DFT results

HSE06 ΔSCF on r2SCAN geometries gives an O atom (neighbours In at 2.02 Å (which has 5 O), In at 2.09 Å (5 O), In at 2.10 Å (3 O); 2.88 Å from the defect) at an O vacancy (charge 0; the missing O was bonded to 1 In and 2 Zn; nearest metals In at 1.7 Å, Zn at 1.7 Å, Zn at 2.6 Å, In at 3.5 Å and In at 3.6 Å) in amorphous In-Zn oxide (In:Zn = 5:1) (remark: not checked against measurements; a learned potential made the glass) a core-level O 1s binding-energy shift (relative to its element's mean in the defect-free film) of 0.05 eV. r2SCAN ΔSCF predicts that an O atom (neighbours Ga at 2.00 Å (which has 5 O), In at 2.06 Å (6 O), In at 2.11 Å (6 O), In at 2.20 Å (6 O)) in non-crystalline In–Ga–Zn oxide with [In]:[Ga]:[Zn] = 3:2:1 (quenched, defect-free, sample ID 2) (remark: not checked against measurements; a learned potential made the glass) has a core-level O 1s binding-energy shift (relative to its element's mean in the defect-free film) of 0.13 eV.